Simulation summary

Calculations on an O atom (bonded to 2 Ga and 1 Zn; 2.63 Å from the defect) at an O vacancy holding one H (charge -1; as H on metal; the missing O was bonded to 2 Ga and 1 Zn; nearest metals Ga at 1.8 Å, Ga at 1.9 Å, Zn at 2.4 Å, Zn at 3.1 Å and Zn at 3.3 Å) in a-InGaZnO4 at a low density of 5.24 g/cm³ with r2SCAN (remark: such values missed their lab check; a learned potential made the glass; metals trap two of the electrons, and in HSE06 such forms are almost never as stable as charge +1) yield a ¹⁷O quadrupolar coupling constant C_Q of 5.47 MHz and an EFG asymmetry parameter η of 0.82.